formula; symmetry; case; functional; remark; result
Au₃InGaSb; #11; (001) surface, 8.1 Å thick film; DFT (LDA); -; N(E) within ~0.2 eV of EF 0.356 states/eV per atom
MnPdTe₂; #160; 2D sheet, layer count 2; DFT-r2SCAN; -; "N(E) within ~0.2 eV of EF 0.438 states/eV per atom; degree of spin polarisation around EF 26.57 %; max. atomic spin moment ms 4.131 Bohr magnetons"
LaPdGa; #189; (10-10) surface, 18.6 Å thick film; optB88-vdW; -; N(E) within ~0.2 eV of EF 0.715 states/eV per atom
RhIn₂; #225; (111) surface, 10.9 Å thick film; DFT-PBEsol; -; N(E) within ~0.2 eV of EF 0.568 states/eV per atom
GdPt₂In; -; (10-10)-oriented film, thickness ~8 Å, Y replacing the outermost Gd atoms; DFT-HSE06; doubtful; N(E) within ~0.2 eV of EF 0.426 states/eV per atom
Mg₈Bi; #139; (101) surface, 12.1 Å thick film; optB86b-vdW; -; N(E) within ~0.2 eV of EF 0.494 states/eV per atom
Ta₂Co₂Al; #127; -; r²SCAN+rVV10; -; N(E) within ~0.2 eV of EF 0.575 states/eV per atom
Mg₂MnNi₃; #194; (10-10) surface, 8.4 Å thick film; DFT-r2SCAN; -; "N(E) within ~0.2 eV of EF 0.558 states/eV per atom; degree of spin polarisation around EF -23.22 %; max. atomic spin moment ms 3.573 Bohr magnetons"